Task: estimate the r2SCAN+rVV10 result for phenol adsorbed on Si(100)-(2×1), with one H on each dimer atom (coverage 0.85 per nm², intact) (remark: not checked against measurements).
Answer: energy of adsorption, negative when adsorption is favorable -0.34 eV

Task: estimate the transition-state theory on optB88-vdW//r2SCAN+rVV10 result for the reaction [C4H9O3P]H* + HfCp(NMe2)3 → [C4H9O3P]Hf(C5H5)(NMe2)2* + HNMe2 (HfCp(NMe2)3 = (cyclopentadienyl)tris(dimethylamido)hafnium) at a full inhibitor layer of butylphosphonic acid (bound by BuPO3H2 → PC4H10O3* + ½ H2; 5.7 per nm²), less one molecule per cell, on bare Ru(0001) surface (1.57 nm² cell, gas at 10 Pa) (remark: not checked against measurements; a spectator ligand has slipped on or left its metal; an unconfirmed saddle; the reference layer relaxed to a lower form; the separated products may be too high; with estimated vibrations).
Answer: lg(r_net / s⁻¹) per site, competing pathways excluded, T = 150 °C -21.6, lg(r_net / s⁻¹) per site, competing pathways excluded, T = 250 °C -18.8 and lg(r_net / s⁻¹) per site, competing pathways excluded, T = 350 °C -16.9

Task: estimate the HSE06-D3(BJ)//r2SCAN+rVV10 result for the reaction Hf* + 4 F* + 3 HBr(g) → Hf vacancy + HfFBr3(g) + 3 HF(g) at a top Hf atom (originally bonded to 6 F) on HfF₄ surface with (100) orientation (1.52 nm² cell) (remark: r2SCAN+rVV10 missed its lab check on which materials etch).
Answer: overall energy of reaction per atom etched 3.55 eV

Task: estimate the DFT-r2SCAN result for H migration by the interstitial mechanism in AuAl2 (space group Fm-3m) (at the highest saddle for diffusion in three dimensions, H next to 2 Al and 2 Au).
Answer: net Bader charge of hydrogen -0.61 e and V_Bader(H) 6.5 Å³

Task: estimate the r2SCAN molecular dynamics result for the recoil ejection of OH from the surface of amorphous HfO2 with 6.7 OH per nm² (kick along the outward normal to the group OH as a whole, which has 1 O-Hf bond to the surface and whose O lies 0.54 Å below the highest atom, 1.19 nm² cell at 0 K, one trajectory after a recoil of 6.675 eV) (remark: a learned potential made the glass).
Answer: peak restoring force on the OH group 2.80 eV/Å, vertical displacement of OH at maximum force 0.80 angstrom, off-normal angle of the OH trajectory as it gets clear of the surface 18 degrees, lateral kinetic energy of OH as it clears the surface 0.13 eV, kinetic energy of OH in its center-of-mass frame as it clears the surface 0.01 eV and substrate kinetic energy as OH escapes from the surface 0.18 eV

Task: estimate the rev-vdW-DF2 result for an ordered monolayer of the silanetriol C12H25F3O3Si (O-H* + R-Si(OH)3 → O-Si(OH)2R* + H2O, R = 12,12,12-trifluorododecyl) on OH-terminated α-quartz SiO₂(0001) with 9.7 geminal OH groups per nm² (3.25 molecules per nm², 2 per cell) (remark: this kind of calculation missed its lab check; such tilts were far too large; the silanes aren't cross-linked).
Answer: avg. tail tilt vs. surface normal 53 degrees

Q: What does optB86b-vdW on r2SCAN geometries give for vacancy-assisted Pt migration in NiAl (space group Pm3̄m, cubic) (on Ni's site, paired with a vacancy of Ni) (remark: not checked against measurements)?
A: The solute–vacancy binding enthalpy at 0 K (positive when the pair is bound) is 0.10 eV.

Q: What does rev-vdW-DF2 give for HI adsorbed on Mo(110) already carrying 10.7 O adatoms per square nanometre (1.12 nm² cell) (remark: this method missed its lab check on clean surfaces; an adsorbed state may be short-lived; the layer has a lower arrangement that the search missed)?
A: The change in E_ads with respect to the pristine surface (positive = less strongly bound) is 0.07 eV.

Q: What does r2SCAN+rVV10//rev-vdW-DF2 give for the reaction NH* → H* + N* on Ni/Si-terminated NiSi(010) (axes b < a < c) (remark: not checked against measurements)?
A: The reaction energy E_rxn, non-interacting separate adsorbates is 0.10 eV.

Task: estimate the r2SCAN+rVV10 on rescaled rev-vdW-DF2 geometries result for Ni in place of one Si atom in the top plane of the Co/Si-terminated CoSi(100) surface (remark: the same calculation in rev-vdW-DF2 missed its lab check on pure metals; the slab may have a lower magnetic state; magnetic, but relaxed without spin).
Answer: segregation energy relative to the equivalent site 4.4 Å below the surface (negative if this site is favored) 0.19 eV

Task: estimate the r2SCAN with HSE06 band edges result for Be incorporated on the C sublattice (BeC) in 3C-SiC (space group F4̄3m, cubic) (remark: an unsure finite-size correction; a charge may not be stable; such peaks were too low in GaN).
Answer: emission peak energy for radiative electron capture in charge state +3 0.69 eV

Task: estimate the ωB97M-V//ωB97X-D3(BJ) result for gaseous Mo(O)Me (name: methyloxomolybdenum) (remark: a ground state's spin is unsure).
Answer: Mo 5s character of the excess-electron orbital in the relaxed anion 55 %, Mo 4d character of the excess-electron orbital in the relaxed anion 35 %, proportion of the additional electron's orbital in the relaxed negative ion not described by the free atoms' occupied shells 5 % and root-mean-square orbital radius r_rms of the excess electron (relaxed anion) 2.1 angstrom

Task: estimate the DFT-r2SCAN result for a Zn atom (neighbours O at 1.95, 2.01, 2.06, 2.09 and 2.13 Å; nearest metal Ga at 2.97 Å; 4.4 Å from the defect) at interstitial H (charge 0; as H on metal; nearest metals Zn at 1.7 Å, Ga at 2.1 Å, Zn at 2.8 Å, Ga at 3.2 Å and In at 3.4 Å) in amorphous InGaZnO4 (cooled at 3 K/ps) (remark: a learned potential made the glass; this form is never the stable one in HSE06).
Answer: s contribution to the local spin moment in the PAW sphere 0.000 electrons, spin-up minus spin-down p occupancy of the atom's PAW sphere 0.001 electrons and net spin of d character in the atom's projector augmented-wave sphere 0.008 electrons

Q: What does r2SCAN+rVV10 give for one H2 molecule on free-standing monolayer 1H-WSe2 with two Se vacancies, one in each face and as close as they can be (dissociated and chemisorbed) (remark: one such state, which may not be the lowest)?
A: The total spin magnetic moment is 0.00 μ_B.

Task: estimate the r2SCAN+rVV10 result for interstitial N at the coincidence interface of C54 TiSi2(001) with two sheets of graphene (one solute atom per 0.59 nm², matched at 1:4 surface cells, rotated by 0.1°, graphene strained by -2.8% and -3.4%, with a the shortest axis and c the longest) (remark: not checked against measurements; an idealized interface, with no sites tried inside the graphene).
Answer: segregation energy of the most favorable segregation site, with respect to an interstitial site in bulk TiSi₂ (negative for binding) -1.93 eV

Q: What does rev-vdW-DF2 on r2SCAN+rVV10 geometries give for the reaction Si-N + NH3 → Si-NH2 + H-N of one molecule with one Si-N bond in silicon-rich amorphous SiN:H containing 13 at.% hydrogen (modeled as Si₅₂N₅₆H₁₆) (at one 1.83 Å bond picked for a low product, with the attacked Si bonded to 3 N and 1 Si, and the leaving N to 3 Si at angles of 114° and 125° to the bond) (remark: barely checked against measurements; the glass is a bond-switching model; probably about 0.2 eV too low, to judge by coupled cluster on molecules)?
A: The transition-state energy relative to the gas-phase molecule and pristine glass is 0.80 eV and the activation energy relative to the molecule's lowest-energy state next to the bond is 1.31 eV.

Task: estimate the r2SCAN (VASP) result for gamma-TiAl (remark: not checked against measurements).
Answer: spin-summed Fermi surface area 33.4 Å⁻², average carrier speed at the Fermi level 4.64 ×10⁵ m/s and DOS at EF 0.768 states/(eV atom)

Q: What does RPBE//rev-vdW-DF2 give for the reaction Rh(cyclo[CCH2CH2CHCHCH2CH2CH])(EtCp)* → Rh(EtCp)* + cyclo[CCH2CH2CHCHCH2CH2CH]* on Rh(211) (remark: this method puts whole depositions too far uphill)?
A: The reaction energy E_rxn, non-interacting separate adsorbates is -1.07 eV.

Q: What does r2SCAN with semicore states give for a Zn atom (bonded to 4 O at 1.86 to 2.10 Å) in In-Ga-Zn oxide (amorphous, 1:1:4 metal atomic ratio) (defect-free, quenched sample 1) (remark: such values missed their lab check; a learned potential made the glass; the sign means little, as η is near 1)?
A: The ⁶⁷Zn NQCC (C_Q) is 21.6 MHz.

Q: What does r2SCAN+rVV10 give for a freestanding (001)-oriented brookite (Pbca) TiO₂ film 6 cation layers thick (indexed on a 9.2 × 5.4 × 5.1 Å cell, with 5 H2O taken up on each face per 50 Å² cell) (remark: this method missed its lab check)?
A: The specific surface energy (mean of both faces, relative to the crystal and free H2O at 0 K) is -0.46 J/m^2 and the reaction energy per H₂O taken up by the bare film (negative if exothermic) is -1.164 eV.

Q: What does RPBE//rev-vdW-DF2 give for HN(CH₃)₂* → N(CH₃)₂* + H* on the N-terminated ε-TaN(101̄1) surface (remark: not checked against measurements)?
A: The reaction energy E_rxn, non-interacting separate adsorbates is -0.75 eV.

Task: estimate the HISS result for missing O atom with N added, near the boundary of amorphous HfO₂ on amorphous InGaZn₄O₇ (6.7 Å into the amorphous InGaZn4O7 from interface 1) (remark: one site in one model; a lower structure may be missing; includes a wider rearrangement of the stack; not checked against measurements).
Answer: energy change on passivation, atoms exchanged with N₂ molecules, Fermi level at midgap of amorphous InGaZn₄O₇ (negative if exothermic) 3.37 eV and ΔE of the reaction defect + NH₃ → passivated defect + 3/2 H₂ at EF = midgap of amorphous InGaZn₄O₇ (ΔE < 0 exothermic) 4.59 eV

Task: estimate the r2SCAN + harmonic transition-state theory result for diffusion of interstitial F in Ni₃Al (space group Pm3̄m, cubic) (under 1 bar each of HF and H2, as if the solution stayed dilute and no compound formed) (remark: not checked against measurements; run without spin, though r2SCAN would give the crystal moments).
Answer: log₁₀[Φ/(atoms m⁻¹ s⁻¹)] at 100 °C -36.4, log₁₀[Φ/(atoms m⁻¹ s⁻¹)] at 400 °C -12.2 and log₁₀[Φ/(atoms m⁻¹ s⁻¹)] at 800 °C -1.0

Task: estimate the RPBE ΔSCF on r2SCAN+rVV10 geometries result for an N atom (bonded to 2 C and Si, and to Ti of the surface) of intact adsorbed trimethyl(pyrrolidino)silane on bare TiN(100) (coverage 0.86 per nm²) (remark: not checked against measurements; the hole is probably overscreened in this small cell).
Answer: core-level N 1s binding-energy shift (relative to N bonded to 2 C and Si in gaseous SiMe3(NC4H8), after adding the adsorbate-free surface's work function) -0.47 eV

Q: What does DFT-HSE06 give for holmium-doped tetragonal Hf₀.₅Zr₀.₅O₂ (space group P42/nmc) with Ho on 6.25% of its cation sites and compensating vacancies on 1.56% of its O sites (stress-free, one quasi-random Hf15Zr15Ho2O63 cell) (remark: not checked against measurements; 4f levels left out)?
A: The calculated band gap Eg (counting any defect levels) is 5.83 eV.

Q: What does LAK ΔSCF on r2SCAN geometries give for a Ga atom (neighbours O at 1.85, 1.85 and 1.92 Å; H at 1.54 Å; nearest metal Ga at 2.97 Å; 1.54 Å from the defect) at interstitial H (charge -1; as H on metal; nearest metals Ga at 1.5 Å, Ga at 2.7 Å, Ga at 2.9 Å, Ga at 3.1 Å and Ga at 3.4 Å) in amorphous Ga2O3 (remark: not checked against measurements; a learned potential made the glass; usually not the lowest form at this charge; without the cell's charged background, about 0.2 eV higher per unit of positive charge)?
A: The Ga 2p XPS binding energy shift vs. the mean over Ga atoms in the defect-free film is -0.42 eV.

Q: What does PBE0-D3(BJ) on r2SCAN+rVV10 geometries give for the reaction Si-Si + NH3 → Si-NH2 + H-Si of one molecule with one Si-Si bond in hydrogenated amorphous silicon carbide (a-SiC:H, 42 at.% H, Si₄₀C₄₄H₆₀ cell) (at one 2.39 Å bond picked for a low transition state, with the attacked Si bonded to 2 C and 2 Si, and the leaving Si to 1 H, 2 C and 1 Si at angles of 98°, 116° and 116° to the bond) (remark: the glass is a bond-switching model)?
A: The calculated band gap at Γ of the host cell before the molecule is added is 4.35 eV, the calculated Γ-point band gap of the supercell in the pre-reaction complex is 4.29 eV, the calculated band gap Eg at Γ for the transition structure is 3.18 eV and the calculated Γ-point electronic gap of the cell in the reaction's final state is 4.25 eV.

Task: estimate the DFT-PBEsol result for rutile-structured TiO₂ with 4 aluminum substituted for titanium and 2 missing oxygen atoms per 8 formula units (lowest arrangement found, stress-free, space group P1) (remark: not checked against measurements; the rutile cell is probably only metastable).
Answer: frequency of the lowest optical mode at Γ in the 22-atom cell without LO-TO splitting 112 cm⁻¹ and highest Γ-point optical phonon frequency (22-atom cell, without LO-TO splitting) 846 cm⁻¹

Q: What does DFT-HSE06 give for C on La's site in hexagonal La2O3 (space group P-3m1) (in its lowest form at each charge) (remark: the same atoms are lower as another defect; not checked against measurements)?
A: The trap level Et − Ev (1+/3−) is 4.06 eV, the pressure derivative of the (+1/-3) level position above the valence-band maximum is 30 meV/GPa and the rate of change with pressure of EC − ET for the (+1/-3) level is -25 meV/GPa.

Task: estimate the ωB97X-D3(BJ) result for the gas-phase reaction Al(CH3)3 + SiH(NH2)3 → AlH(CH3)2 + Si(CH3)(NH2)3 (second reactant: a molecular model of a hydride on nitride; surface modeled: silicon nitride) (remark: the pair has a much lower bound form, so the molecule may stay on the site instead).
Answer: ΔrS(298 K, 1 bar) 1.2 J/(mol K) and ΔZPE of reaction -1.4 kJ/mol

Q: What does DFT-r2SCAN give for Sn at the Cu(111)/Al-terminated wurtzite AlN(0001) coincidence interface (most stable site, one solute atom per 0.72 nm², matched at 13:9 surface cells, rotated by 13.9°, AlN strained by -2.2% and -2.2%) (remark: an idealized interface, with no sites tried inside the AlN)?
A: The smallest Sn-Cu spacing around the Sn solute is 2.61 angstrom, the smallest Sn-Al spacing around the Sn solute is 2.68 angstrom, the smallest Sn-N spacing around the Sn solute is 3.55 angstrom, the Bader charge of the Sn solute is -0.11 e, the m_Hirshfeld of the Sn solute is 0.00 μ_B and the V_Voronoi of the Sn solute is 14.3 Å³.

Task: estimate the r2SCAN-D4/SMD//B3LYP-D4 result for the aqueous Si(OH)F₂-OSi(OH)₃ + OH⁻ reaction (Si–O cleavage, SiO₂ cluster model) (3 further explicit waters, etchant at 1 mol/L, associative path) (remark: this method missed its lab check).
Answer: largest free energy barrier at 25 °C measured from the reactants or any preceding minimum 51.8 kJ/mol and log10 of the Eyring rate constant per bond (s⁻¹) at 25 °C and 1 M etchant 3.7